Simulation summary

Crystal & Space group & System & Method & Remark & Result \\
\hline
scheelite-type lutetium orthovanadate & #88 & +2.4% uniaxial strain parallel to [100] & r2SCAN & - & electron effective mass 2.29 m0 \\
tetragonal Co4PtPd2Ni3 & #99 & under 5 GPa pressure & r2SCAN & - & total magnetic moment per atom 1.1 μB per atom \\
trigonal Cd6Zn2Se5Te3 & #156 & [0001], [1-100] shear strain component = +1.5% & PET-MAD-S 1.6 (machine-learned potential) & - & strain energy per atom 0.261 meV per atom; stress in shear 0.195 GPa \\
rhombohedral MgHgMn2Te4 & #160 & - & HSE06 & not the ground state & V/N 34 A^3/atom \\
rhombohedral Ag2SnCl6 & #148 & - & PET-OMAD-S+D3(BJ) (machine-learned potential) & - & V/N 23 A^3/atom \\
trigonal InGa3Sb2As2 & #156 & - & SCAN+rVV10 & - & enthalpy of formation -0.2 eV atom⁻¹ \\
monoclinic Ti2Nb4Mo8AlAg & #12 & +1.6% strain along the [100] axis, no transverse cell relaxation & MACE-MPA-0 (machine-learned potential) & - & strain energy per atom 3.087 meV per atom; tension-positive uniaxial stress 3.652 GPa \\
CaH2 & P42/mnm & - & OFR2 & - & median energy of optical transitions 6.750 eV; ΔE relative to P63/mmc 75.67 meV per atom \\